Simulation summary

When Li2MgSnBr6 [R3] is calculated with r²SCAN+rVV10, the E(VB) − E(VB−1) is 0.93 eV.
When x-Ca₂SiO₄ [P2₁/c] is calculated with r2SCAN meta-GGA, the E(VB) − E(VB−1) is 0.00 eV.